Computed values

- Ca4Bi2O (space group I4/mmm), Se substituting for Bi, 1 in 10: r2SCAN cell length a 4.707 angstrom, lattice parameter c 16.55 angstrom, mean dopant-site bond length (CN = 9) 3.266 angstrom, change in average atomic volume -0.989 %
- Ti2MnFeRh2Al2 (space group P-4m2): PBEsol cell length a 4.190 angstrom, lattice parameter c 5.913 angstrom
- triclinic silicon(IV) oxide (SiO<sub>2</sub>) (space group P1): PBEsol cell length a 4.930 angstrom, b 7.100 angstrom, lattice parameter c 7.108 angstrom
- TiWRu3Co3 (space group P4mm), Mo substituting for Ti, 1 in 4: r2SCAN cell length a 3.702 angstrom, lattice parameter c 7.405 angstrom, mean dopant-site bond length (CN = 12) 2.644 angstrom, change in average atomic volume 0.046 %